{"compound": "ordered Mg0.2Cd0.4Zn0.4Te", "space_group": "Imm2", "system": "biaxially strained by +2% in the (001) plane, cell otherwise fixed", "method": "LDA", "hole effective mass mh* harmonically averaged over directions [m_0]": 0.194}
{"compound": "ordered Ga0.5Al1.5O3", "space_group": "Cm", "system": "+1% equibiaxial strain in (100)", "method": "PBE", "hole effective mass mh* harmonically averaged over directions [m_0]": 3.572, "strain energy Es [meV per atom]": 1.607, "average in-plane stress (σxx + σyy)/2 (tensile > 0) [GPa]": 2.736}
{"compound": "Sn2ScTaO6", "space_group": "Fm-3m", "system": "under 5 GPa", "method": "r2SCAN", "hole effective mass mh* harmonically averaged over directions [m_0]": 0.397}
{"compound": "ordered SrZr0.5Ti0.5O3", "space_group": "Pmm2", "method": "r2SCAN", "remark": "doubtful", "hole effective mass mh* harmonically averaged over directions [m_0]": 1.372}